FeP2 (Pnnm), on the lattice of FeAs2 | r2SCAN | conduction-band effective mass 1.26 m0
Ga4TeSeS2, sheet, +2% biaxial strain in its plane | LDA | conduction-band effective mass 0.18 m0
Na2MgSe2 (Ibam, No. 72), ε_[001] = -1.2%, uniaxial | LAK | conduction-band effective mass 0.25 m0
ordered ScIn0.5Ga0.5O3 (P-6m2, No. 187) | PBEsol | conduction-band effective mass 0.40 m0
InGa4AlN6 (P3m1, No. 156) | MS2 | conduction-band effective mass 0.16 m0
MgO (magnesia), P = 3 GPa | PBE | conduction-band effective mass 0.35 m0
ordered PbS0.2Se0.4Te0.4 (R3m, No. 160) | optB88-vdW (remark: doubtful) | conduction-band effective mass 0.14 m0
NaAgH2O2 (Pma2, No. 28) | vdW-DF-cx | conduction-band effective mass 0.64 m0